| Crystal | System | Method | Remark | Result |
|---|---|---|---|---|
| adsorbate-free Cu (100) facet | S atom (bonded to H and C, and to 2 Cu of the surface) of intact adsorbed EtSH, adsorption density 0.99 nm⁻² | r2SCAN+rVV10 | - | d_S-H 1.35 angstrom; d_S-C 1.83 angstrom; length of the shortest bond from sulfur to surface copper 2.27 angstrom; longest adsorbate–surface S–Cu bond 2.30 angstrom; height h above the top non-H atom of the adsorbate-free slab 1.9 angstrom |
| bare (111) slab of bixbyite-phase In₂O₃ | S atom (in SH; bonded to H, and to 2 In of the surface) of reacted H2S (split into SH (on In) and H (on O)), adsorption density 0.56 nm⁻² | r2SCAN+rVV10 | other products may be lower | d_S-H 1.34 angstrom; length of the shortest bond from sulfur to surface indium 2.68 angstrom; longest adsorbate–surface S–In bond 2.72 angstrom; height h above the top non-H atom of the adsorbate-free slab 1.0 angstrom |